First-principles data

When Au_{Ir} (site 1 of 4) in Ti2Ir9Co in P4/mmm, No. 123 (1 in 36) is calculated with MACE-MPA-0 (machine-learned potential) (remark: not the ground state), the substitution energy E_sub is 0.93 eV.

When Zr substituting for Ta in Ta2V2C3 in P-1 (1 in 10) is calculated with r2SCAN+SOC (remark: doubtful: it includes the strain energy of another functional's geometry), the substitution energy E_sub is -0.43 eV.

When Hg_{Cu} in CaLaCuTe3 in Cmcm, No. 63 (1 in 6) is calculated with DFT-LDA (remark: doubtful: it includes the strain energy of another functional's geometry), the substitution energy E_sub is 0.73 eV.

We ran MACE-MPA-0 (machine-learned potential) on Cd_{Ga} in Sr5Au2Ga in Fmmm, No. 69 (1 in 4) and found that its substitution energy E_sub is 0.07 eV.

When Au_{Cu} in elpasolite Rb2NaCuF6 (1 in 4) is calculated with optB86b-vdW (remark: doubtful: it includes the strain energy of another functional's geometry), the substitution energy E_sub is 2.51 eV.

We ran r2SCAN meta-GGA on Ru_{Rh} (site 2 of 2) in SrRh2P2 in P3221, No. 154 (1 in 12) and found that its substitution energy E_sub is 0.48 eV.

When Zr_{Ca} in CaAl2O4 in P21/m, No. 11 (1 in 4) is calculated with HSE06 hybrid DFT, the substitution energy E_sub is 3.20 eV.

When Cd_{Zn} in AgZnGa in I4mm, No. 107 (1 in 9) is calculated with r2SCAN meta-GGA, the substitution energy E_sub is 0.17 eV.

We ran PET-OMat-S (machine-learned potential) on Cd_{Ga} in Co5Ni2Ga in Amm2, No. 38 (1 in 4) and found that its substitution energy E_sub is 1.99 eV.

We ran optPBE-vdW on La_{Sr} in Sr2FeAuO6 in R-3, No. 148 (1 in 6) (remark: not the ground state; doubtful: it includes the strain energy of another functional's geometry) and found that its substitution energy E_sub is -2.97 eV.

We ran rev-vdW-DF2 on Te_{Br} in Ac2PH2Br in P-3m1, No. 164 (1 in 4) (remark: doubtful: it includes the strain energy of another functional's geometry) and found that its substitution energy E_sub is 2.07 eV.

When Te_{S} (site 7 of 7) in W3ReS7Se in P3m1, No. 156 (1 in 21) is calculated with PET-MAD-S 1.6 (machine-learned potential) (remark: doubtful: it includes the strain energy of another functional's geometry), the substitution energy E_sub is 1.51 eV.

We ran r2SCAN meta-GGA on Ti substituting for Bi in Ca2BiAsO6 in Cmc21 (1 in 4) and found that its substitution energy E_sub is -3.41 eV.

We ran SevenNet-0 (machine-learned potential) on Y_{U} in USi3 in Pm-3m, No. 221 (1 in 8) and found that its substitution energy E_sub is 0.66 eV.

We ran r2SCAN+SOC on Bi substituting for Hg in MgHgZnTe3 in Cm (1 in 6) (remark: doubtful: it includes the strain energy of another functional's geometry) and found that its substitution energy E_sub is 1.60 eV.

When Pb_{Ta} in TaMnIr2 in P4/mmm, No. 123 (1 in 8) is calculated with r2SCAN meta-GGA (remark: doubtful: it includes the strain energy of another functional's geometry), the substitution energy E_sub is 2.67 eV.

When As_{Ge} (next to 4 Si) in SiGe in P-4m2, No. 115 (1 in 32) is calculated with SOGGA (remark: doubtful: it includes the strain energy of another functional's geometry), the substitution energy E_sub is 0.32 eV.

We ran N12 on Zr substituting for Y in YAu8Al2 in C2/m (1 in 4) (remark: doubtful: it includes the strain energy of another functional's geometry) and found that its substitution energy E_sub is 1.13 eV.

When Ga_{Zn} in ZnGeO3 in Pnma, No. 62 (1 in 8) is calculated with r2SCAN meta-GGA (remark: doubtful), the substitution energy E_sub is 1.26 eV.

When Ca substituting for Pb in rock-salt PbSe in Fm-3m (1 in 16) is calculated with AM05 (remark: doubtful: it includes the strain energy of another functional's geometry), the substitution energy E_sub is -2.89 eV.

We ran N12 on Si substituting for Se (site 1 of 2) in TaSe2 in Cm (1 in 24) (remark: doubtful: it includes the strain energy of another functional's geometry) and found that its substitution energy E_sub is 2.34 eV.

We ran PET-OMat-S+D3(BJ) (machine-learned potential) on Sn_{Sb} (site 4 of 4) in Sb4Te3 in C2/m, No. 12 (1 in 24) and found that its substitution energy E_sub is -0.56 eV.

When Cr_{Ta} in Ta3Sn in Pm-3n, No. 223 (1 in 24) is calculated with SevenNet-l3i5 (machine-learned potential), the substitution energy E_sub is 0.80 eV.

We ran vdW-DF3-opt2 on P_{Se} (6-fold site) in Ge2Se3 in R-3m, No. 166 (1 in 21) (remark: doubtful: it includes the strain energy of another functional's geometry) and found that its substitution energy E_sub is 0.61 eV.